Computed values

crystal; space group; case; theory; net moment [μB/atom]
CoIr4Zn; P4/mmm; on the lattice of CoPt4Zn; rVV10; 0.25
FeNb2S6; Cm, No. 8; 56% unlike-species pairs, Cm ordering; HSE06+D3(BJ); 0.05